First-principles data

Calculations on Si(nPr)(OMe)3 adsorbed on Mo(110), with half a layer of O in threefold hollows (2×1) (coverage 0.55 per nm², intact) with rev-vdW-DF2 yield a shortest adsorbate–surface O–Mo distance of 2.42 Å.